Q: What does PBEsol give for Mg10InPb (P-62m)?
A: The cell volume per atom is 23 A^3/atom.

Task: estimate the r2SCAN result for ScF3 (Pm-3m) (remark: doubtful).
Answer: electron band mass 1.65 m0

Q: What does LDA give for trigonal Ge2SbAlTe5 (P3m1, trigonal) (-2% biaxial strain parallel to (0001))?
A: The cell volume per atom is 27 A^3/atom.

Task: estimate the PBE result for rhombohedral CdMnO2 (R-3m, rhombohedral) (+2.4% biaxial strain parallel to (0001)) (remark: doubtful).
Answer: DOS within ~0.2 eV of EF 0.146 states/eV per atom and spin polarisation near the Fermi level 84.89 %

Task: estimate the LDA result for orthorhombic LiSbSe2 (Cmme, orthorhombic) (remark: doubtful: it includes the strain energy of another functional's geometry).
Answer: energy per atom referenced to the I41/amd atomic arrangement 13.98 meV per atom

Q: What does PBEsol give for orthorhombic YCuOS (Pmm2, orthorhombic)?
A: The computed electronic band gap is 0.0 eV.

Q: What does PBEsol give for monoclinic Cs2CdZnO3 (Pc, monoclinic) (+1% biaxial strain parallel to (100))?
A: The cell parameter a is 6.228 Å, the b-axis lattice constant is 6.575 Å, the c lattice constant is 7.026 Å, the ρ_calc is 6.266 g/cm³, the mean nearest-neighbour distance is 2.265 Å and the minimum distance from Cs to its nearest neighbors is 2.782 Å.

In the lab, TlCl (CsCl type, Pm-3m) shows a shear modulus of 9.24 GPa (300 K, Hill average from single-crystal constants, ultrasonic pulse). In the lab, TlCl (Pm-3m) shows a Young's modulus of 24 GPa.
Q: What does PET-MAD-S 1.6 (machine-learned potential) give for TlCl (Fm-3m)?
A: The VRH shear modulus G is 5.72 GPa, the VRH Young's modulus is 15.72 GPa, the single-crystal elastic constant C11 is 45.28 GPa, the single-crystal elastic constant C12 is 8.58 GPa and the single-crystal elastic constant C44 is 1.90 GPa.

Task: estimate the r2SCAN result for a free-standing 2D crystal of ZrSnSe4.
Answer: DOS within ~0.2 eV of EF 0.159 states/eV per atom

Q: What does PET-OMat-S (machine-learned potential) give for Mg4As2S (P-6m2) (P-6m2 order with 50% unlike pairs)?
A: The formation energy per atom is -0.5 eV/atom.

Q: What does PBE give for orthorhombic ordered Sr0.75Ca0.25Se (Cmmm, orthorhombic) (remark: doubtful)?
A: The electron band mass is 0.40 m0.

Q: What does r2SCAN+D3(BJ) give for trigonal ordered Sn0.5Ge0.5S0.5Se1.5 (P3m1, trigonal) (-2.4% biaxial strain parallel to (0001))?
A: The cell parameter a is 3.581 Å, the c lattice constant is 12.43 Å, the ρ_calc is 5.539 g/cm³, the mean nearest-neighbour distance is 2.565 Å, the minimum distance from Se to its nearest neighbors is 2.547 Å and the longest Se bond length in the first coordination shell is 2.644 Å.